Calculated properties

We ran DFT (PBEsol) on tetragonal Sr2MnAsO6 (I4/m) and found that its highest spin moment of any atom is 3.229 Bohr magnetons. We ran rev-vdW-DF2 on the (110) surface of Mg4Rh5Zn (P4/mmm) (6.5 Å film) and found that its work function is 4.71 eV. We ran vdW-DF3-opt2 on substitutional arsenic on the sulfur site (4-fold site) in a sheet of HRhS2 (substituted fraction x = 1/16) (remark: doubtful) and found that its work function is 5.55 eV. When substitutional chlorine on the oxygen site (site 1 of 3) in monoclinic PbSnO3 (C2/c) (substituted fraction x = 1/24) is calculated with DFT (r2SCAN), the a-axis lattice constant is 10.25 Å, the b-axis length is 5.793 Å, the cell parameter along the c axis is 10.26 Å, the avg. dopant–NN distance (2 neighbors) is 2.505 Å and the lattice volume change on a per-atom basis is 4.964 %.